Simulation summary

We ran PBEsol on BaSrCdAs2 (Cmc2_1) and found that its volume is 29.4 Å³/atom.
When the Ca5S4Se (010) surface (C2/m) (6.0 Å film) is calculated with PBEsol, the surface energy is 1.04 J/m2.